At the LAK on r2SCAN geometries level, an In atom (neighbours O at 2.03, 2.05, 2.21, 2.25 and 2.31 Å; nearest metal Ga at 2.88 Å; 2.4 Å from the defect) at an O vacancy (charge +2; the missing O was bonded to 2 In and 2 Zn; nearest metals In at 2.2 Å, In at 2.4 Å, Zn at 2.7 Å, Zn at 2.9 Å and Zn at 3.1 Å) in a-InGaZnO4 (cooling rate 270 K/ps) (remark: such values missed their lab check, which had only other elements; a learned potential made the glass; the sign means little, as η is near 1) shows a C_Q(¹¹⁵In) of -296 MHz and an asymmetry parameter η of the electric field gradient tensor of 0.91.